Computed values

amorphous Ga-Zn oxide (Ga:Zn = 1:1), O atom (neighbours Ga at 1.87 Å (which has 4 O), Ga at 1.89 Å (4 O), Ga at 1.91 Å (3 O); 2.98 Å from the defect) at an O vacancy (charge 0; the missing O was bonded to 1 Ga and 2 Zn; nearest metals Ga at 1.4 Å, Zn at 1.5 Å, Zn at 1.8 Å, Ga at 3.3 Å and Ga at 3.4 Å) by HSE06 on r²SCAN geometries (remark: such values missed their lab check; a learned potential made the glass) → quadrupole coupling C_Q of ¹⁷O 5.78 MHz, field-gradient asymmetry η 0.13
4H-silicon carbide, complex of vanadium incorporated on the Si sublattice and Cl incorporated on the C sublattice, lowest-energy configuration for each charge state by DD-r²SCAN (remark: the spin is unsure; not checked against measurements) → lowest principal value of the elastic dipole (positive if it expands the crystal) (charge +1, Fermi level at the valence band top) 10.1 eV, middle principal value of the elastic dipole (positive if it expands the crystal) (charge +1, Fermi level at the valence band top) 27.5 eV, highest principal value of the elastic dipole (positive if it expands the crystal) (charge +1, Fermi level at the valence band top) 29.2 eV
gas-phase ligand exchange V(N(CH3)2)4 + AlCl3 → V(N(CH3)2)3Cl + Al(N(CH3)2)Cl2 by PBE0-D3(BJ)//ωB97X-D3(BJ) (remark: not checked against measurements) → reaction enthalpy at 298 K -29.0 kJ/mol
HfO2(-111) (monoclinic, hydroxylated, terminal OH 2.3/nm², bridging OH 2.3/nm²), band of the bend of OH bonded to Hf (one mode per cell) at the reacting site before the step O-H* + Ru(EtCp)(dmpd) → O-Ru(EtCp)* + Hdmpd (dmpd = 2,4-dimethylpentadienyl), A_cell = 1.3 nm² by r²SCAN+rVV10 (remark: such values missed their lab check in r2SCAN+rVV10) → harmonic wavenumber 690 cm-1
Pt2Si [I4/mmm], free-standing 0.7 nm thick (001) film, 5 atomic layers, both faces Si-terminated, 300 K, current along [010] by r2SCAN (remark: not checked against measurements) → ballistic conductance per width (Fermi level shifted by -0.2 eV) 5.56 G₀/nm, ballistic conductance per width (Fermi level shifted by -0.1 eV) 5.91 G₀/nm, ballistic conductance per width (Fermi level shifted by +0.1 eV) 5.60 G₀/nm, ballistic conductance per width (Fermi level shifted by +0.2 eV) 5.46 G₀/nm
a-InGaZnO4 (cooling rate 270 K/ps), O atom (bonded to 1 In, 1 Ga and 2 Zn; 2.75 Å from the defect) at interstitial H (charge +1; as a hydroxyl; nearest metals Zn at 2.3 Å, Zn at 2.5 Å, Ga at 2.7 Å, Ga at 3.0 Å and In at 3.0 Å) by LAK on r²SCAN geometries (remark: such values missed their lab check; a learned potential made the glass) → quadrupole coupling C_Q of ¹⁷O -3.05 MHz
amorphous Al2O3 sandwiched between Mo(110) electrodes with 6.2 additional O atoms/nm², Al atom (bonded to 3 O at 1.72 to 1.77 Å and 1 C at 1.89 Å; bonded to the added C; 2.8 Å into the amorphous Al2O3 from the electrode's outer plane) at C on O's site (0.9 Å outside the electrode's outer plane) in a stack by PBEsol ΔSCF on r²SCAN geometries (remark: atoms' shifts narrowly missed their lab check; one small model of the interface; the stack has a lower, rebuilt form; includes a wider rearrangement of the stack; atoms move off their sites; the oxide's binding energies are probably too high) → core-level Al 2p binding energy (from the Fermi level, calibrated to one measured line) 73.64 eV
diamond-cubic germanium [Fd-3m, cubic], F–vacancy complex (F_i–V_Ge), lowest-energy configuration for each charge state by DD-r²SCAN → relaxation volume (charge 0) -3.4 Å³, slope of the formation energy with tensile biaxial strain in the (001) plane (charge 0, minimum over orientations) -19 meV/%, slope of the formation energy with tensile biaxial strain in the (001) plane (charge 0, maximum over orientations) 98 meV/%, slope of the formation energy with tensile strain under uniaxial stress along [110] (charge 0, minimum over orientations) -36 meV/%, slope of the formation energy with tensile strain under uniaxial stress along [110] (charge 0, maximum over orientations) 132 meV/%
pristine Al(111), F atom (bonded to W; F-W 1.87 Å) of intact adsorbed WF6, surface coverage 0.91 nm⁻² by r²SCAN ΔSCF on r²SCAN+rVV10 geometries (remark: its lab check passed, but had no case like this; partly dissociated, with a bond stretched by over 18%; at best metastable, as a reacted form is lower) → core-level F 1s binding energy (from the Fermi level, calibrated to one measured line) 683.94 eV
amorphous In-Ga-O with In:Ga = 2:1, O atom (bonded to 3 In and 1 Ga; 3.57 Å from the defect) at two interstitial H from a split H2 (charge 0; as one H on metal and a hydroxyl; the metals nearest to either H are In at 1.7 Å, Ga at 2.5 Å, In at 2.7 Å, In at 2.8 Å and In at 3.0 Å) by HSE06 on r²SCAN geometries (remark: such values missed their lab check; a learned potential made the glass) → quadrupole coupling C_Q of ¹⁷O -3.60 MHz
splitting of surface-bound NiCl2 into surface-bound NiCl and Cl on the Ni/Si-terminated (111) face of NiSi already carrying 7.8 adsorbed nickel atoms per square nanometer, lateral cell area: 1.16 nm² by rev-vdW-DF2 (remark: the barrier may be too high, as the path starts above the reactants' lowest state; the saddle has no imaginary mode on a rigid slab) → Ni-Cl distance in the transition state (breaking bond) 3.72 Å, net Bader charge on the adsorbate in the transition state -1.10 e, zero-point correction to the forward barrier -0.01 eV
fluorinated monoclinic ZrO2(-111), with 18.0 F per nm², reaction ZrBr4* → Zr vacancy + ZrBr4(g) at a top Zr atom (originally bonded to 6 F; already out on the surface, 6.4 Å from its lattice site), in a rebuilt form of the surface, 1.33 nm² cell by r²SCAN+rVV10 (remark: not checked against measurements; a state may be metastable; the surface has many rebuilt forms, and lower ones may exist; the surface is metastable, as it has a lower form) → desorption energy of the etch product 2.22 eV
Ru [P63/mmc], cleavage through a sheet of Co on Ru sites in the (0001) plane, 5.26 Co per nm² or 1 per 3 primitive cells of the plane, neutral cell, cut between atomic planes 2.13 Å apart by PBEsol on rescaled r²SCAN geometries (remark: the same calculation in r2SCAN missed its lab check; may be of another magnetic state) → change in the relaxed work of separation per Co atom (its segregation energy from the crystal to the new surface, negative if it embrittles) -0.22 eV, relative change in the relaxed work of separation (from the pure crystal's) -3.0 %
the gas-phase reaction Mo(cyclo[CH2CHCHCHCHCHCH])(CO)2 + Si(CH3)(OSiH3)3 → Mo(cyclo[CH2CHCHCHCHCHCH])(Si(OSiH3)3)(CH3)(CO)2, second reactant: a molecular model of a methyl; surface modeled: a low-k organosilicate by transition-state theory with Eckart tunneling on ωB97M-V//ωB97X-D3(BJ) (remark: not checked against measurements) → log10 of the rate constant in cm³ molecule⁻¹ s⁻¹ (100 °C, high-pressure limit) -20.4, log10 of the rate constant in cm³ molecule⁻¹ s⁻¹ (200 °C, high-pressure limit) -19.9, log10 of the rate constant in cm³ molecule⁻¹ s⁻¹ (300 °C, high-pressure limit) -19.5, log10 of the rate constant in cm³ molecule⁻¹ s⁻¹ (400 °C, high-pressure limit) -19.1
monoclinic ZrO2 [P21/c], Ta on Zr's site next to interstitial H, charge -1, spin 1/2, about C1 symmetry, nucleus: O with 3 Zr at 2.09 to 2.25 Å, 1 H at 2.17 Å and 1 Ta at 2.17 Å, 2.17 Å from the atom with the most spin by HSE06 → isotropic ¹⁷O hyperfine coupling a 3.23 MHz, axial ¹⁷O hyperfine coupling b (A∥ = a + 2b) -3.07 MHz, quadrupole coupling eQVzz/h of ¹⁷O -1.50 MHz, field-gradient asymmetry η 0.66, net spin on the atom (in its Voronoi cell) 0.031 electrons, net p spin on the atom (in its PAW sphere) 0.004 electrons
gas-phase dissociation GaCl2(hfac)⁻ → GaCl(hfac) + Cl⁻, hfac: hexafluoroacetylacetonato by ωB97M-V//ωB97X-D3(BJ) (remark: not checked against measurements) → dissociation energy at 0 K 3.55 eV